| compound | symmetry | case | method | remark | result |
|---|---|---|---|---|---|
| titanium-doped Hf0.5Zr0.5O2 in the polar Pca2_1 phase, Ti on 6.25% of cation sites | - | (111) epitaxial film, biaxial strain of -3%, alloy modelled by one Hf15Zr15Ti2O64 SQS, spatially uniform switching where the spacer layers turn polar and the polar layers turn into spacers | r2SCAN+rVV10 | this method missed its lab check; real films switch at far lower fields | homogeneous-switching coercive field from the path's steepest slope, forward 9.5 MV/cm; intrinsic coercive field from the maximum slope of the switching path, backward 9.3 MV/cm |
| GaN | P63mc | As on Ga's site at the I2 stacking fault on (0001), charge 0 | HSE06 on r2SCAN geometries | not checked against measurements | segregation energy at the site closest to the fault plane (negative = bound) -0.112 eV |
| clean (0001) facet of Co | - | reaction Ru(EtCp)2 → C14H17Ru* + H* (by C-H scission; Ru(EtCp)2 = bis(ethylcyclopentadienyl)ruthenium) at a full inhibitor layer of (dimethylamino)trimethylsilane (bound by SiMe3(NMe2) → SiC5H14N* + ½ H2; 2.0 per nm²), less one molecule per cell,, 1.47 nm² of surface per supercell | optB88-vdW//r2SCAN+rVV10 | not checked against measurements; the top may be a constrained point on the way into the layer | TS energy relative to separated reactants -0.21 eV; transition-state energy relative to the adsorbed state 1.29 eV; ΔE‡ shift of the TS level by the inhibitor (inhibited − uninhibited, best site on each) 0.24 eV |
| AlNi | Pm-3m, #221 | phosphorus interstitial migration | RPBE on rescaled r2SCAN geometries | not checked against measurements | migration barrier for 3D diffusion without ZPE correction 0.22 eV; 3D diffusion barrier with r2SCAN zero-point correction 0.20 eV |
| Si(111), with one F on each top Si atom | - | etch step (*Si)3Si• + SF6(g) → (*Si)3SiF + SF5(g) (the dangling bond taking F from SF6), 1.15 nm² cell | r2SCAN+rVV10 | this method missed its lab check on barriers; semilocal DFT tends to lower or remove radicals' barriers | intrinsic barrier from the adsorbed state 0.44 eV; TS energy relative to separated reactants 0.22 eV; reverse activation energy from the adsorbed products 1.74 eV; maximum energy climb along the path through desorption, from any state to a later one 0.44 eV |
| GaSb | F-43m, #216 | anti-phase boundary on the (110) plane, electron concentration 10×10²⁰ cm⁻³ | HSE06 on r2SCAN geometries | not checked against measurements; the cell has little or no gap | fault energy per unit area 198 mJ/m² |
| uncovered (0001) face of ruthenium | - | N atom (in C2H6NSi; bonded to 2 C and Si) of reacted SiH3(NMe2) (split into C2H6NSi (on Ru) and 3 × H (on Ru)), 0.99 nm⁻² coverage | RPBE ΔSCF on r2SCAN+rVV10 geometries | not checked against measurements; other products may be lower | core-level N 1s binding-energy shift (relative to N bonded to 2 C and Si in gaseous SiH3(NMe2), after adding the adsorbate-free surface's work function) -1.01 eV |
| amorphous In-Zn-O with In:Zn = 1:1 | - | O atom (neighbours Zn at 1.89 Å (which has 4 O), Zn at 1.98 Å (4 O), In at 2.04 Å (6 O), In at 2.15 Å (6 O)), quenched sample no. 4, free of defects | HSE06 ΔSCF on r2SCAN geometries | not checked against measurements; a learned potential made the glass | ΔBE(O 1s) relative to the O mean in the defect-free film 0.46 eV |
| an isolated pair of neutral Cu and Zr atoms | - | lowest electronic state found, spin-unrestricted | scalar-relativistic r2SCAN | - | ⟨S^2⟩ at 2 Å separation 3.77; ⟨S^2⟩ at 2.2 Å separation 3.77 |
| SiMe3(NHSiMe3) adsorbed on bare α-Al2O3(0001) | - | molecular adsorbate, areal density 0.73 nm⁻² | rev-vdW-DF2//r2SCAN+rVV10 | not checked against measurements | E_ads (negative for stable adsorption) -1.72 eV |
| amorphous In-Ga-Zn oxide (In:Ga:Zn = 2:1:2) | - | Ga atom (bonded to 5 O at 1.82 to 2.25 Å), defect-free, quenched sample 2 | r²SCAN | such values missed their lab check; a learned potential made the glass | ⁷¹Ga C_Q -16.4 MHz; electric-field-gradient (EFG) asymmetry η 0.39 |
| amorphous indium gallium zinc oxide with an atomic ratio of In:Ga:Zn = 10:1:1 | - | In atom (neighbours O at 2.06, 2.12, 2.17, 2.20, 2.35 and 2.43 Å; nearest metal In at 3.25 Å; 5.93 Å from the defect) at an O vacancy holding one H (charge 0; as H on metal; the missing O was bonded to 4 In; nearest metals In at 1.9 Å, In at 2.3 Å, Zn at 2.6 Å, In at 2.8 Å and In at 2.9 Å) | HSE06 on r2SCAN geometries | not checked against measurements; a learned potential made the glass; it may ionize in a larger cell; this method's Ga and In couplings were 30 to 70% too small in two measured radicals; the isotropic part lacks core polarization; this form is never the stable one in HSE06 | isotropic ¹¹⁵In HFCC 98.0 MHz; principal value of A(¹¹⁵In) with the smallest magnitude 95.0 MHz; ¹¹⁵In hyperfine coupling tensor principal component (intermediate in magnitude) 95.0 MHz; ¹¹⁵In A-tensor principal value (largest by absolute value) 104 MHz |
| NMe3 adsorbed on β-Si3N4(0001) with 6.0 NH2 and 6.0 NH per nm² | - | molecular adsorbate, areal density 0.67 nm⁻² | ωB97M-V//r2SCAN+rVV10 | not checked against measurements | E_ads (negative for stable adsorption) -0.41 eV |
| gas-phase DI channel e⁻ + CF3CHO → 2e⁻ + CF3CO⁺ + H | - | parent molecule: trifluoroacetaldehyde | B2GP-PLYP-D3(BJ)//ωB97X-D3(BJ) | this method's mean absolute error is over its lab check's limit | thermodynamic threshold (T = 0 K) 12.42 eV |
| single gas-phase pair of neutral Mg and Pd atoms | - | lowest-energy state found, zero impact parameter, as a function of c.m. collision energy | scalar-relativistic CCSD(T) | not checked against measurements; less sure, as one determinant describes the pair poorly | closest-approach distance at 1000 eV 0.510 angstrom |
| amorphous InGaZnO4 | - | Ga atom (bonded to 4 O; 3.24 Å from the defect) at interstitial H (charge +1; as a hydroxyl; nearest metals In at 2.3 Å, Ga at 2.4 Å, In at 2.5 Å, Ga at 2.6 Å and Ga at 2.9 Å) | r²SCAN | not checked against measurements; a learned potential made the glass; without the cell's charged background, about 0.2 eV higher per unit of positive charge; with the core hole its sign may differ | initial-state contribution to the Ga 1s binding energy shift from the average over Ga atoms in the defect-free film -0.02 eV; initial-state ΔBE(Ga 1s) vs. the same atom without the defect 0.15 eV |